DFT results

compound  case  theory  remark  decadic logarithm of the reactive sticking coefficient at 300 °C in the absence of blocking by the layer
the reaction N2H4* → 2 NH2* on Mo(110) precovered with 1.7 (CH3)3CN per nm²  1.75 nm² cell  harmonic transition-state theory on r2SCAN+rVV10//rev-vdW-DF2  the same calculation in rev-vdW-DF2 missed its lab check on clean surfaces' barriers; any barrier to entering the layer is left out  0.0